Calculations on the band of the rock of CH3 bonded to Si (mixed with the antisymmetric Si-C stretch of CH3 bonded to Si; the 3rd highest in wavenumber of 3 such; one mode per cell) at the reacting site after the step O-H* + SiMe3(OEt) → O-SiMe2(OEt)* + CH4 on hydroxylated (101) face of α-cristobalite SiO2 with 4.9 OH nm⁻² present as single silanols (1.6 nm² cell) with rev-vdW-DF2 (remark: not checked against measurements; the product may have lower forms) yield an infrared intensity (per cell, field normal to the surface) of 0.1 km/mol.